Formula, Method, Remark, "ΔE_seg (reference: most stable solute site in bulk Cu, negative = segregation favored) [eV]"
diffusion of Al within the plane of the Σ3 (111)/[1-10] symmetric tilt GB of FCC Cu, DFT-r2SCAN, this method missed its lab check, 0.00